Simulation summary

m-Hf0.5Zr0.5O2 (space group P21/c) with uncompensated oxygen vacancies at 3.12% of oxygen sites, coherent with the (001) plane of the polar phase at -2% biaxial strain, in its own most stable orientation, one SQS supercell (Hf16Zr16O62)
functional: r2SCAN+rVV10
Z*(Hf), mean: 5.28 e
Z*(Zr), mean: 5.01 e
Z*(O), mean: -2.66 e